First-principles data

We ran OFR2 on Ga3PdIr2 in P4/mmm (remark: doubtful: it includes the strain energy of another functional's geometry) and found that its ΔEf is -0.46 eV/atom.